r2SCAN+U with the gap of HSE06, with independent particles run on V6Cu11O26 in P-1 finished: film's extinction coefficient k at 365 nm = 0.13, film's refractive index n at 365 nm = 2.62
r2SCAN+rVV10, with independent particles run on Y8C3N in R-3m finished: film's extinction coefficient k at 365 nm = 1.44, film's refractive index n at 365 nm = 2.26
r2SCAN, with independent particles run on Pt3La2Ge in Pmm2 finished: film's extinction coefficient k at 365 nm = 2.36, film's refractive index n at 365 nm = 2.55
r2SCAN, with independent particles run on TiS5 in Cmcm finished: film's extinction coefficient k at 365 nm = 1.54, film's refractive index n at 365 nm = 2.50
r2SCAN+rVV10, with independent particles run on Sc5SbTe4 in R-3m finished: film's extinction coefficient k at 365 nm = 1.45, film's refractive index n at 365 nm = 2.75
r2SCAN, with independent particles run on GaCa4Si3 in Pmm2 finished: film's extinction coefficient k at 365 nm = 2.24, film's refractive index n at 365 nm = 2.59
r2SCAN, with independent particles run on Ta2Ga4C5 in R-3m finished: film's extinction coefficient k at 365 nm = 1.65, film's refractive index n at 365 nm = 2.90
r2SCAN, with independent particles run on Ti6ON2 in Pnnm finished: film's extinction coefficient k at 365 nm = 2.40, film's refractive index n at 365 nm = 2.23
r2SCAN+D4, with independent particles run on Hg2Tb in P6/mmm finished: film's extinction coefficient k at 365 nm = 2.76, film's refractive index n at 365 nm = 2.51
r2SCAN, with independent particles run on TlPd2Sc2 in Cmmm finished: film's extinction coefficient k at 365 nm = 2.59, film's refractive index n at 365 nm = 2.54
r2SCAN, with independent particles run on Sc5Sb4Se in Immm finished: film's extinction coefficient k at 365 nm = 2.19, film's refractive index n at 365 nm = 2.69
r2SCAN, with independent particles run on Cu2YSi2 in I4/mmm finished: film's extinction coefficient k at 365 nm = 2.44, film's refractive index n at 365 nm = 2.52
r2SCAN, with independent particles run on Y2N in R-3m finished: film's extinction coefficient k at 365 nm = 1.13, film's refractive index n at 365 nm = 1.98
r2SCAN, with independent particles run on Pb3Mg6Ba2 in P-62m finished: film's extinction coefficient k at 365 nm = 3.12, film's refractive index n at 365 nm = 1.76
r2SCAN with the gap of HSE06, with independent particles run on Fe4Sr4O11 in Cmmm finished: film's extinction coefficient k at 365 nm = 1.22, film's refractive index n at 365 nm = 2.83
r2SCAN, with independent particles run on La6PrTe8 in Fm-3m finished: film's extinction coefficient k at 365 nm = 0.70, film's refractive index n at 365 nm = 2.75
r2SCAN, with independent particles run on Pd4Ti3 in R-3 finished: film's extinction coefficient k at 365 nm = 2.66, film's refractive index n at 365 nm = 3.43
r2SCAN+rVV10, with independent particles run on BiRhMg in P4_2/mnm finished: film's extinction coefficient k at 365 nm = 2.25, film's refractive index n at 365 nm = 2.59
r2SCAN, with independent particles run on Ga8Ir3Tb3 in Immm finished: film's extinction coefficient k at 365 nm = 2.78, film's refractive index n at 365 nm = 2.86
r2SCAN, with independent particles run on Hf5B6 in Cmmm finished: film's extinction coefficient k at 365 nm = 2.01, film's refractive index n at 365 nm = 3.04
r2SCAN, with independent particles run on gamma-TiAl in P4/mmm finished: film's extinction coefficient k at 365 nm = 2.41, film's refractive index n at 365 nm = 2.29
r2SCAN, with independent particles run on Bi3Y4Te in I4/mmm finished: film's extinction coefficient k at 365 nm = 1.96, film's refractive index n at 365 nm = 2.98
r2SCAN with the gap of HSE06, with independent particles run on V3Ba2O9 in P2_1 finished: film's extinction coefficient k at 365 nm = 0.00, film's refractive index n at 365 nm = 2.05
r2SCAN, with independent particles run on HgLa3O in Imma finished: film's extinction coefficient k at 365 nm = 1.76, film's refractive index n at 365 nm = 1.63